Calculated properties

| Crystal | Case | Theory | Remark | Quadrupole coupling C_Q of ⁶⁷Zn [MHz] |
|---|---|---|---|---|
| amorphous InGaZnO4 (cooled at 270 K/ps) | Zn atom (bonded to 4 O at 1.91 to 1.95 Å), defect-free, quenched sample 3 | HSE06 on r²SCAN geometries | such values missed their lab check; a learned potential made the glass | 13.0 |